[DFT-PBEsol] Sr3PdAs4 (Immm), -1.2% biaxial strain in the (001) plane: lowest zone-centre optic mode frequency (negative when imaginary) = 55.02 1/cm
[Stillinger-Weber (force field)] HgZn3Se2Te2 (P3m1), +3% uniaxial strain along [11-20]: lowest zone-centre optic mode frequency (negative when imaginary) = 34.61 1/cm
[HSE06+D3] MgAt2 (P42/nmc): lowest zone-centre optic mode frequency (negative when imaginary) = 13.36 1/cm
[DFT-PBEsol] rhombohedral Cd₂YAsO₆ (R3, #146): lowest zone-centre optic mode frequency (negative when imaginary) = 79.51 1/cm, relative permittivity εr (electronic contribution, averaged over directions) = 4.801, polarization-averaged long-wavelength refractive index = 2.191, optical anisotropy Δn (ne − no) = -0.059
[DFT-PBEsol] orthorhombic ordered Ga₀.₇₅Al₀.₂₅P (Pmm2, #25): lowest zone-centre optic mode frequency (negative when imaginary) = 90.79 1/cm, κl,avg (300 K) = 46.66 W/(m·K), average lattice thermal conductivity of the isotopically pure crystal at 300 K = 47.99 W/(m·K)
[BEEF-vdW] cubic Zr₃HfC (Pm3̄m, #221): lowest zone-centre optic mode frequency (negative when imaginary) = 131.3 1/cm
[DFT-PBEsol] tetragonal InAu₅ (P4/mmm, #123): lowest zone-centre optic mode frequency (negative when imaginary) = 40.46 1/cm
[DFT-r2SCAN] Sr3Ti2ZrO9 (P-3m1), +2.4% biaxial strain in the (0001) plane, other dimensions held: lowest zone-centre optic mode frequency (negative when imaginary) = -131.7 1/cm, relative permittivity εr (electronic contribution, averaged over directions) = 5.115, polarization-averaged long-wavelength refractive index = 2.262, optical anisotropy Δn (ne − no) = -0.024